Simulation summary

transition-state theory on rev-vdW-DF2//r2SCAN+rVV10 predicts that the reaction Ru(chd)(CO)2* + H2 → RuH(CO)2(chd·H)* on amorphous SiO2 with 4.1 OH per nm², carrying the product of Ru(chd)(CO)3 → Ru(chd)(CO)2* + CO (supercell area 1.45 nm², p_gas = 10 Pa) (remark: not checked against measurements; one patch of a glass that a learned potential made; the precursor's own reaction is doubtful; the product can fall back, so it assumes a further step that takes 1 s; the slab has a lower form; with estimated vibrations) has a log10 of the net rate per site in s⁻¹, ignoring competing reactions (150 °C) of -14.9, a log10 of the net rate per site in s⁻¹, ignoring competing reactions (250 °C) of -12.2, a log10 of the net rate per site in s⁻¹, ignoring competing reactions (350 °C) of -12.0 and a log10 of the net rate per site in s⁻¹, ignoring competing reactions (450 °C) of -12.0.

transition-state theory on rev-vdW-DF2//r2SCAN+rVV10 gives the reaction [C5H7O2]* + Mo(MeCp)(CO)2(NO) → [C5H7O2]Mo(MeCp)(CO)(NO)* + CO (Mo(MeCp)(CO)2(NO) = dicarbonyl(methylcyclopentadienyl)(nitrosyl)molybdenum) at a full inhibitor layer of acetylacetone (enol) (bound by Hacac + NH2* → C5H7O2* + NH3; 3.4 per nm²) on amorphous Si3N4 with 4.3 NH2 and 4.3 NH per nm² (1.16 nm² cell, gas at 10 Pa) (remark: not checked against measurements; from a constrained structure, not a true saddle; its edge-sharing tetrahedra may be unusually reactive; one patch of a glass that a learned potential made; the slab has a lower form; with estimated vibrations) a log10 of the net rate per site in s⁻¹, ignoring competing reactions (150 °C) of -15.2, a log10 of the net rate per site in s⁻¹, ignoring competing reactions (250 °C) of -12.6 and a log10 of the net rate per site in s⁻¹, ignoring competing reactions (350 °C) of -10.8.